Simulation summary

Compound & Symmetry & Case & Functional & Remark & Result \\
\hline
ordered In0.5Ga1.5Ge2O7 & R-3m & - & r2SCAN+D3(BJ) & - & largest normal-mode wavenumber at the simulation cell's Brillouin-zone center 920.9 cm⁻¹ \\
BaRhIrSi2 & I-4m2 & - & PBEsol & - & cell volume per atom 19.7 Å³/atom \\
HgCu3O2 & P2 & - & optB88-vdW & - & theoretical bandgap energy 0.00 eV \\
AgZn2AlS3O & Cm & - & r2SCAN+D4 & - & one-third of the trace of the high-frequency dielectric tensor 5.310; orientationally averaged refractive index in the long-wavelength limit 2.304 \\
lanthanum diselenide & Immm & +0.75% equibiaxial strain in (010) & BLYP & - & cell volume per atom 32.4 Å³/atom \\
ordered Mg0.75Zn0.25O & P-6m2 & under 6 GPa pressure & TASK & - & theoretical Eg (direct) 4.577 eV \\
NaTl3Br4 & Cmmm & - & LDA & - & formation energy -1.22 eV/atom \\
NbMo & Imma & - & MACE-MPA-0 (machine-learned potential) & - & lowest zone-center optical phonon frequency (negative if imaginary) 170.1 cm⁻¹ \\
Zr3Mg2 & R-3m & - & HSE06 & - & mean density of states in a window of roughly ±0.2 eV centred on EF 0.942 states/eV per atom \\
SrRu2P2 & I4/mmm & - & HSE06 & - & theoretical bandgap energy 0.00 eV \\
Zr3O2S & P6_3/mmc & - & PBEsol & - & elastic stiffness constant C33 293.6 GPa; elastic stiffness constant C44 141.9 GPa; Hill-averaged Poisson ratio 0.314; longitudinal wave velocity of the polycrystalline aggregate 6.593 km/s; polycrystalline transverse sound velocity 3.432 km/s; θD^el 480.6 K \\
SrLaAgCu & F-43m & - & PET-OMat-S (machine-learned potential) & without LO-TO splitting & ω_max(Γ) 122 cm⁻¹ \\
InGa6P5As2 & R3m & - & PBEsol & - & electron band mass 0.08 m_0 \\
ordered Ga0.5Al0.5N & R-3m & under 4 GPa pressure & r2SCAN & - & unit-cell edge length a 2.907 Å; lattice parameter c 14.25 Å; ρ 5.956 g/cc; mean NN distance 2.042 Å; shortest Al–X distance (X in the first shell) 2.027 Å; maximum distance from Al to its first-shell neighbors 2.027 Å \\
RbNa2CuSe2 & I4mm & - & r2SCAN & - & formation energy -1.01 eV/atom \\
InAl2NAs2 & Imm2 & -0.75% equibiaxial strain in (100) & HSE06 & - & maximum distance from N to its first-shell neighbors 1.862 Å; relative change in the (100) interplanar spacing 0.504 % \\